[r2SCAN] amorphous InGaZnO4, O atom (bonded to 3 Ga; 3.92 Å from the defect) at an O vacancy (charge 0; the missing O was bonded to 3 In and 1 Ga; nearest metals In at 1.5 Å, In at 2.1 Å, Ga at 2.5 Å, In at 2.8 Å and Ga at 3.5 Å) (remark: not checked against measurements; a learned potential made the glass; with the core hole its sign may differ): ΔE_B(O 1s, initial state) with respect to the pristine-film O average = 0.70 eV, initial-state O 1s core-level shift (CLS) from the same atom's binding energy in the pristine structure = -0.04 eV